formula	space group	case	functional	remark	result
the gas-phase dissociative electron attachment e⁻ + WH5 → WH4 + H⁻	-	-	PBE0-D3(BJ)//ωB97X-D3(BJ)	not checked against measurements	thermochemical threshold energy at 0 K 1.69 eV
(312) twin boundary in θ-CuAl2	-	-	LAK + Landauer transport	the same calculation in r2SCAN missed its lab check on pure metals' clean boundaries; may include another fault beside the boundary	specific resistance 0.797 fΩ m²; mean electron reflection probability 42.8 %; Landauer conductance per area 0.5372 ×10¹⁵ S/m²
rutile TiO2	-	(111) film at +3% biaxial strain, space group Cc	DFT (PBEsol)	not checked against measurements	calculated band gap 2.1 eV
a bilayer of α-In2Se3-type Ga2Se3 (fourfold side up) on α-In2Se3-type Ga2Se3 (fourfold side down) in AbBcA BcAaB stacking	-	sites lettered from the bottom, anions in capitals	HSE06 on r2SCAN+rVV10 geometries	not checked against measurements	valence band maximum relative to the vacuum above (at 0.32 of the way from Γ to M) -5.270 eV; share of the valence band maximum on layer 1 from the bottom 50 %; share of the valence band maximum on layer 2 from the bottom 50 %; conduction band minimum relative to the vacuum above (at Γ) -3.561 eV; share of the conduction band minimum on layer 1 from the bottom 50 %; share of the conduction band minimum on layer 2 from the bottom 50 %
free pair of neutral manganese and ruthenium atoms	-	lowest state found, referenced to the free atoms	scalar-relativistic ωB97M-V	not checked against measurements	interaction energy (0.6 Å apart) 986.4 eV; interaction energy (0.7 Å apart) 533.2 eV; interaction energy (0.8 Å apart) 297.5 eV; interaction energy (0.9 Å apart) 172.1 eV; interaction energy (1 Å apart) 101.4 eV; interaction energy (1.1 Å apart) 59.64 eV
monoclinic ZrO2	P21/c	Si on Zr's site, net spin 0 μB at charge 0 and 1 μB at charge -1, in a metastable form at charge -1	HSE06 hybrid DFT	-	transition level above valence band (0/-1) 5.16 eV; transition level below conduction band (0/-1) 0.13 eV
aminated monoclinic HfO2(001), with 3.8 bridging NH2 and 3.8 bridging OH per nm²	-	surface Hf atom (bonded to 6 O, and to O of the adsorbate; 1.6 Å below the adsorbate-free surface's top heavy atom) beside intact adsorbed acetic acid, coverage 0.95 per nm²	HSE06 ΔSCF on r2SCAN+rVV10 geometries	its lab check passed, but had no case like this; the surface is metastable, as it has a lower form; its calibration, in a metal, may not carry over; at best metastable, as a reacted form is lower; a bond of the surface opens; less sure for a transition metal in a compound	core-level Hf 4f7/2 binding energy (from the vacuum level of the adsorbate-free surface, calibrated to one measured line) 20.95 eV
amorphous phase of InGaZnO₄ (270 K/ps quench)	-	O atom (bonded to 2 In and 2 Ga at 1.86 to 2.50 Å), undefected host, quenched structure no. 2	HSE06 on r2SCAN geometries	such values missed their lab check; a learned potential made the glass	quadrupole coupling C_Q of ¹⁷O 3.73 MHz
H-terminated Si(001)-2×1 (except at the reaction site)	-	reaction Si3H8(g) → Si3H7* + H* (dissociative adsorption) at the two atoms of one dimer (bare Si and bare Si), 2.36 nm² supercell	RPBE//r2SCAN+rVV10	r2SCAN+rVV10 missed its lab check on barriers	activation barrier (from the adsorbed state) 0.19 eV; transition-state energy (relative to the separated reactants) 0.39 eV; reverse barrier 1.93 eV; overall barrier (largest rise from any state to a later one) 0.39 eV
bare TiN(100)	-	reaction Mo(NtBu)2(NMe2)2 → Mo(NtBu)2(NMe2)* + NMe2* (Mo(NtBu)2(NMe2)2 = bis(tert-butylimido)bis(dimethylamido)molybdenum), 1.78 nm² cell	rev-vdW-DF2//r2SCAN+rVV10	r2SCAN+rVV10 missed its lab check on barriers	activation barrier (from the adsorbed state) 1.33 eV; transition-state energy (relative to the separated reactants) -2.18 eV
reaction of HCl with the hafnium silicate model compound HfF₃-OSi(OH)₃ to break the Hf–O bond under aqueous conditions	-	3 extra explicit H2O, [preassociated etchant] = 1 M, via initial coordination of the entering group to the metal	r2SCAN-D4/SMD//B3LYP-D4	this method missed its lab check; the change with temperature is unreliable; the metal has fewer neighbors than in many solids, so may react far more easily than its film; the metal may hold too few waters; ωB97M-V's barriers on metals are below measured ones; forms with a further bridge, which can be much lower, were left out	log10 of the Eyring rate per bond in s⁻¹ (80 °C, 1 mol/L of preassociated etchant) 8.5
Ge-doped polar orthorhombic ZrO₂ (Pca2₁) with Ge on 6.25% of cation sites	-	(111) film, ε_xx = ε_yy = -1%, single SQS cell (Zr₃₀Ge₂O₆₄)	r2SCAN+rVV10	-	mean Born effective charge of Ge 4.46 e; mean Born effective charge of Zr 5.36 e; mean Born effective charge of O -2.65 e